[r²SCAN] monoclinic GaZn₂AgO₄ [C2, No. 5]: onset of strong absorption (10 per μm) = 2.973 eV, reflectance at 589 nm = 12.73 %, refractive index at 589 nm = 2.056, extinction coefficient at 589 nm = 0.290, refractive index at 193 nm = 2.042, extinction coefficient at 193 nm = 0.593
[GGA-PBEsol] trigonal Al₄Ga₂P₅As [P3m1, No. 156], (0001) biaxial strain, ε = -1.5%: onset of strong absorption (10 per μm) = 2.834 eV, reflectance at 589 nm = 31.92 %, refractive index at 589 nm = 3.597, extinction coefficient at 589 nm = 0.032, refractive index at 193 nm = 1.286, extinction coefficient at 193 nm = 2.780
[evGW0@PBEsol] orthorhombic ZnHF [Pmn2₁, No. 31], same cell size and shape as MgHF: onset of strong absorption (10 per μm) = 4.941 eV, reflectance at 589 nm = 9.573 %, refractive index at 589 nm = 1.896, extinction coefficient at 589 nm = 0.000, refractive index at 193 nm = 1.482, extinction coefficient at 193 nm = 1.213
[GGA-PBEsol] tetragonal CdKRbO₂ [I4mm, No. 107], (001) biaxial strain, ε = -1.5%: onset of strong absorption (10 per μm) = 2.918 eV, reflectance at 589 nm = 13.90 %, refractive index at 589 nm = 2.189, extinction coefficient at 589 nm = 0.013, refractive index at 193 nm = 1.377, extinction coefficient at 193 nm = 0.569
[HSE] monoclinic GaAlNa₄F₁₀ [C2/m, No. 12], strained +1.8% in shear between [100] and [010]: onset of strong absorption (10 per μm) = 9.273 eV, reflectance at 589 nm = 1.808 %, refractive index at 589 nm = 1.311, extinction coefficient at 589 nm = 0.000, refractive index at 193 nm = 1.363, extinction coefficient at 193 nm = 0.000
[mBJ] Ba3As2S8 [P-3m1], -0.75% biaxial strain in the (0001) plane: onset of strong absorption (10 per μm) = 3.702 eV, reflectance at 589 nm = 16.38 %, refractive index at 589 nm = 2.360, extinction coefficient at 589 nm = 0.000, refractive index at 193 nm = 2.707, extinction coefficient at 193 nm = 1.706
[mBEEF] CsNaPo [P4/nmm]: onset of strong absorption (10 per μm) = 3.071 eV, reflectance at 589 nm = 18.06 %, refractive index at 589 nm = 2.476, extinction coefficient at 589 nm = 0.066, refractive index at 193 nm = 1.119, extinction coefficient at 193 nm = 1.321
[HSE] tetragonal Ba₃GeO₄ [P4/mmm, No. 123]: onset of strong absorption (10 per μm) = 3.321 eV, reflectance at 589 nm = 14.07 %, refractive index at 589 nm = 2.149, extinction coefficient at 589 nm = 0.296, refractive index at 193 nm = 2.063, extinction coefficient at 193 nm = 0.915
[DSH] orthorhombic SnO (tin monoxide) [Pca2₁, No. 29], +1.5% axial strain in the [100] direction: onset of strong absorption (10 per μm) = 3.609 eV, reflectance at 589 nm = 19.23 %, refractive index at 589 nm = 2.562, extinction coefficient at 589 nm = 0.000, refractive index at 193 nm = 1.710, extinction coefficient at 193 nm = 1.364 [expt.: unstrained SnO (P4/nmm): refractive index 2.78 (at 589 nm)]
[GGA-PBEsol] cubic Pb₂HfMgO₆ [F4̄3m, No. 216]: onset of strong absorption (10 per μm) = 3.210 eV, reflectance at 589 nm = 21.09 %, refractive index at 589 nm = 2.699, extinction coefficient at 589 nm = 0.007, refractive index at 193 nm = 1.947, extinction coefficient at 193 nm = 1.261
[r²SCAN] rhombohedral RbBrI₆ [R3̄m, No. 166]: onset of strong absorption (10 per μm) = 1.762 eV, reflectance at 589 nm = 21.27 %, refractive index at 193 nm = 1.730, extinction coefficient at 193 nm = 0.455
[evGW0@r²SCAN] orthorhombic Al₄CO₄ (aluminum tetraoxycarbide) [Cmc2₁, No. 36], strained +6.75% in shear between [010] and [100]: onset of strong absorption (10 per μm) = 7.159 eV, reflectance at 589 nm = 6.605 %, refractive index at 589 nm = 1.692, extinction coefficient at 589 nm = 0.000, refractive index at 193 nm = 2.000, extinction coefficient at 193 nm = 0.017 [expt.: unstrained Al4CO4 (orthorhombic): refractive index 2.01 (at 589 nm, greatest principal value)]
[HSE12s] cinnabar cadmium telluride: onset of strong absorption (10 per μm) = 2.912 eV, reflectance at 589 nm = 31.62 %, refractive index at 589 nm = 3.550, extinction coefficient at 589 nm = 0.255, refractive index at 193 nm = 1.501, extinction coefficient at 193 nm = 2.405 [expt.: CdTe (zincblende, F-43m): refractive index 2.84 (single crystal, at 1000 nm)]
[HSE06+D3] monoclinic BiSeCl (bismuth selenochloride) [P2₁/m, No. 11]: onset of strong absorption (10 per μm) = 3.338 eV, reflectance at 589 nm = 22.52 %, refractive index at 589 nm = 2.806, extinction coefficient at 589 nm = 0.000, refractive index at 193 nm = 1.337, extinction coefficient at 193 nm = 2.593
[rev-vdW-DF2] cubic FeRuTiGe [F4̄3m, No. 216]: onset of strong absorption (10 per μm) = 0.936 eV, reflectance at 589 nm = 58.53 %, refractive index at 589 nm = 5.841, extinction coefficient at 589 nm = 3.088, refractive index at 193 nm = 1.699, extinction coefficient at 193 nm = 2.406
[N12-SX] KBaHgSb [P42/mmc]: onset of strong absorption (10 per μm) = 1.375 eV, reflectance at 589 nm = 47.16 %, refractive index at 589 nm = 3.714, refractive index at 193 nm = 1.329, extinction coefficient at 193 nm = 1.340
[DD-RSH-CAM] tetragonal NbHf₂AlO₈ [I4̄m2, No. 119], (001) biaxial strain, ε = -2.4%: onset of strong absorption (10 per μm) = 6.615 eV, reflectance at 589 nm = 10.42 %, refractive index at 589 nm = 1.953, extinction coefficient at 589 nm = 0.000, refractive index at 193 nm = 2.406, extinction coefficient at 193 nm = 0.102
[DD-RSH-CAM] orthorhombic B₆NP₅ [Pmm2, No. 25], (001) biaxial strain, ε = +3%: onset of strong absorption (10 per μm) = 4.086 eV, reflectance at 589 nm = 25.13 %, refractive index at 589 nm = 3.010, extinction coefficient at 589 nm = 0.029, refractive index at 193 nm = 4.547, extinction coefficient at 193 nm = 2.207
[r²SCAN] monoclinic SnSi₅N₈ [Pm, No. 6], strained +4.5% in shear between [010] and [001]: onset of strong absorption (10 per μm) = 4.864 eV, reflectance at 589 nm = 12.68 %, refractive index at 589 nm = 2.106, extinction coefficient at 589 nm = 0.000, refractive index at 193 nm = 2.518, extinction coefficient at 193 nm = 0.433
[HSEsol] anorpiment (As2S3) [P-1], at 2 GPa: onset of strong absorption (10 per μm) = 3.103 eV, reflectance at 589 nm = 24.76 %, refractive index at 589 nm = 2.981, extinction coefficient at 589 nm = 0.000, refractive index at 193 nm = 2.319, extinction coefficient at 193 nm = 2.141 [expt.: As2S3 (amorphous) at ambient pressure: refractive index 2.4 (at 2000 nm)]
[GGA-PBEsol] rhombohedral BaSr₂AsPO₈ [R3m, No. 160]: onset of strong absorption (10 per μm) = 5.516 eV, reflectance at 589 nm = 10.05 %, refractive index at 589 nm = 1.929, extinction coefficient at 589 nm = 0.000, refractive index at 193 nm = 2.471, extinction coefficient at 193 nm = 0.570
[SG4] gamma-tellurium dioxide [P2₁2₁2₁, No. 19], +2% axial strain in the [001] direction: onset of strong absorption (10 per μm) = 3.324 eV, reflectance at 589 nm = 19.36 %, refractive index at 589 nm = 2.572, extinction coefficient at 589 nm = 0.000, refractive index at 193 nm = 1.942, extinction coefficient at 193 nm = 1.626 [expt.: unstrained TeO2 (phase not stated): refractive index 2.35 (visible)]
[r²SCAN] rhombohedral PtRaCl₆ [R3̄m, No. 166], (0001) biaxial strain, ε = -0.75%: onset of strong absorption (10 per μm) = 2.625 eV, reflectance at 589 nm = 18.47 %, refractive index at 589 nm = 2.506, extinction coefficient at 589 nm = 0.058, refractive index at 193 nm = 1.350, extinction coefficient at 193 nm = 0.208
[HSE06+D3(BJ)] InSbSSe2 [P3m1], -1% uniaxial strain along [11-20]: onset of strong absorption (10 per μm) = 1.947 eV, reflectance at 589 nm = 45.05 %, refractive index at 589 nm = 4.925, extinction coefficient at 589 nm = 0.864, refractive index at 193 nm = 1.061, extinction coefficient at 193 nm = 1.941